DFT results

Task: estimate the SOGGA result for the point defect V_La (q = 0) in Cu₄LaAsP₂ (P4/nmm) (supercell of 32 atoms).
Answer: average DOS within approximately ±0.4 eV of the Fermi level 0.288 states/eV per atom

Task: estimate the HSE06 result for the point defect Pt_W (q = 0) in PtWNb₆ (I4/mmm) (supercell of 32 atoms).
Answer: average DOS within approximately ±0.4 eV of the Fermi level 0.643 states/eV per atom

Task: estimate the MS1 result for Sc2TeSe (R-3m).
Answer: average DOS within approximately ±0.4 eV of the Fermi level 0.541 states/eV per atom

Task: estimate the HSE06 result for Y6BS5 (C2/m).
Answer: average DOS within approximately ±0.4 eV of the Fermi level 0.291 states/eV per atom

Task: estimate the AM05 result for NiZr₂Ge₂ (C2/m).
Answer: average DOS within approximately ±0.4 eV of the Fermi level 0.532 states/eV per atom

Q: What does r²SCAN give for the point defect Ge_Al in gamma-AlTi (1/16 substitution)?
A: The average DOS within approximately ±0.4 eV of the Fermi level is 0.772 states/eV per atom.

Q: What does LDA give for a neutral Fe vacancy (next to 4 Co and 10 Fe) in Fe9Co2Pt (P4/mmm) (24-atom cell)?
A: The average DOS within approximately ±0.4 eV of the Fermi level is 1.006 states/eV per atom, the spin polarization P close to the Fermi level is -26.76 %, the net spin magnetic moment per cell is 51.37 Bohr magnetons and the largest single-site spin moment (m_max) is 2.633 Bohr magnetons.

Q: What does GGA-PBEsol give for In substituting for Zn (next to 4 Al, 4 Ta and 4 Zn) in Ta2Zn3Al3 (Pmmm) (1 in 12)?
A: The average DOS within approximately ±0.4 eV of the Fermi level is 0.371 states/eV per atom.

Task: estimate the HSE12s result for the point defect Lu_Pt in Pt (I4/mmm) (1/36 substitution).
Answer: average DOS within approximately ±0.4 eV of the Fermi level 1.050 states/eV per atom

Task: estimate the rev-vdW-DF2 result for the point defect Cᵢ (q = 0) in Nb₃TaC₂N₂ (P-6m2) (supercell of 32 atoms).
Answer: average DOS within approximately ±0.4 eV of the Fermi level 0.316 states/eV per atom

Q: What does r2SCAN-L give for AlSrO₃ (Pm-3m)?
A: The average DOS within approximately ±0.4 eV of the Fermi level is 0.735 states/eV per atom.

Q: What does AM05 give for the point defect In_Ag in Zn₂AgMg₄Sr (R-3m) (1/4 substitution)?
A: The average DOS within approximately ±0.4 eV of the Fermi level is 0.439 states/eV per atom.